formula, space group, case, theory, remark, result
HfO4Si, #141, Ar in an interstitial position, r2SCAN with HSE06 band edges, the carriers may be the host's own; a lower state may be missing; the guest may have taken a host atom's site; the host's gap may be too narrow; the carriers probably lie mostly on the host's atoms, transition level above valence band (+2/0) 1.61 eV; transition level below conduction band (+2/0) 5.63 eV
cubic O3Y2, #206, "complex of a Zr-on-Y substitution and a F-on-O substitution, in its lowest form at each charge", HSE06, not checked against measurements, transition level above valence band (0/-1) 5.29 eV; pressure coefficient of the transition level's height above the valence band (0/-1) 19 meV/GPa; pressure coefficient of the transition level's depth below the conduction band (0/-1) 10 meV/GPa
C-type La2O3, -, "Pb-on-La substitution, on the 8a site with 6 O neighbours at a mean 2.45 Å", G0W0 from r2SCAN + r2SCAN relaxation energies, "spin-orbit coupling matters here, and is left out; r2SCAN misplaces the host's 4f levels; a charge may not be stable; the host's gap may be too narrow; not converged with the cell's size; not checked against measurements", transition level above valence band (-1/-2) 4.91 eV; transition level above valence band (-2/-3) 4.85 eV
rhombohedral FOY, #166, Cd-on-Y substitution, DD-RSH-CAM, a charge may not be stable; an unsure finite-size correction; the carriers may be the host's own; the host's gap may be too wide; this method missed its lab check, transition level above valence band (-4/-5) 8.27 eV; transition level below conduction band (-4/-5) 0.25 eV
HfO4Zr, #7, "zirconium–oxygen divacancy, on the O site with 2 Hf + 2 Zr neighbours at a mean 2.19 Å, net spin 0 μB at charge +2 and 1 μB at charge +1, in a metastable form at charge +1", r²SCAN, this method missed its lab check, transition level above valence band (+2/+1) 0.54 eV; transition level below conduction band (+2/+1) 3.93 eV
alpha-quartz O2Si, #154, "complex of a vacant O site and a C-on-Si substitution, net spin 0 μB at charge +2 and 1 μB at charge +1, in a metastable form at charge +2", DD-r2SCAN, one charge is never the lowest (negative U), transition level above valence band (+2/+1) 4.70 eV; transition level below conduction band (+2/+1) 5.88 eV
Pt_W in free-standing monolayer 2H-WSe2, -, -, rev-vdW-DF2, such values missed their lab check, transition level above valence band (+1/0) 0.11 eV; transition level above valence band (0/-1) 1.09 eV; transition level below conduction band (0/-1) 0.51 eV
4H-SiC, P63mc, "Si on C's site next to interstitial F, in its lowest form at each charge", r²SCAN, its two charges lie on unlike sites or axes; not checked against measurements, transition level above valence band (+1/-1) 1.14 eV; pressure coefficient of the transition level's height above the valence band (+1/-1) 4 meV/GPa; pressure coefficient of the transition level's depth below the conduction band (+1/-1) -2 meV/GPa
monoclinic O2Zr, -, "Se-on-O substitution, on the O site with 4 Zr neighbours at a mean 2.21 Å, net spin 0 μB at charge +4 and 1 μB at charge +3, in a metastable form at charge +3", HSE06, it has rearranged away from the named sites; one charge is never the lowest (negative U), transition level above valence band (+4/+3) 2.83 eV; transition level below conduction band (+4/+3) 2.46 eV
alpha-Al2O3, R-3c, "Ca on Al's site next to a vacancy of O, in its lowest form at each charge", DD-r2SCAN, not checked against measurements, transition level above valence band (0/-1) 6.21 eV; pressure coefficient of the transition level's height above the valence band (0/-1) 5 meV/GPa; pressure coefficient of the transition level's depth below the conduction band (0/-1) 45 meV/GPa
rutile O2Sn, #136, "Ti-on-Sn substitution, net spin 1 μB at charge +1 and 0 μB at charge 0", HISS, this method missed its lab check, transition level above valence band (+1/0) 0.92 eV; transition level below conduction band (+1/0) 3.13 eV
rhombohedral perovskite AlLaO3, -, Cl in an interstitial position, r2SCAN with HSE06 band edges, a lower state may be missing; r2SCAN misplaces the host's 4f levels; a charge may not be stable; the carriers may be the host's own; the host's gap may be too narrow; the guest may have taken a host atom's site, transition level above valence band (+3/+1) 0.30 eV; transition level below conduction band (+3/+1) 5.02 eV
amorphous ZrO2 with one added Rh atom, -, mean over cells' lowest sites, HSE06 on r2SCAN geometries, not checked against measurements; a learned potential made the glass, transition level above valence band (+3/+2) 2.46 eV; transition level above valence band (+2/+1) 2.83 eV; transition level above valence band (+1/0) 3.61 eV; transition level above valence band (0/-1) 3.78 eV
an adatom of Hf on free-standing monolayer 1T-SnS2, -, -, dielectric-dependent range-separated hybrid r2SCAN, "depends on the cell's size; the adatom has sunk in, nearly as a split interstitial; the same atoms are lower as another defect; such values missed their lab check", transition level above valence band (+1/0) 2.52 eV; transition level below conduction band (+1/0) 1.07 eV; transition level relative to the vacuum level (+1/0) -5.51 eV
m-HfO2, -, "complex of a Ta-on-Hf substitution and a Si-on-Hf substitution, in its lowest form at each charge", r²SCAN, its two charges lie on unlike sites or axes; not checked against measurements, transition level above valence band (+1/0) 3.84 eV; pressure coefficient of the transition level's height above the valence band (+1/0) 29 meV/GPa; pressure coefficient of the transition level's depth below the conduction band (+1/0) -23 meV/GPa
wurtzite AlN, P63mc, "Ca on Al's site next to Hf on Al's site, in its lowest form at each charge", HSE06, not checked against measurements, transition level above valence band (0/-1) 5.33 eV; pressure coefficient of the transition level's height above the valence band (0/-1) 12 meV/GPa; pressure coefficient of the transition level's depth below the conduction band (0/-1) 31 meV/GPa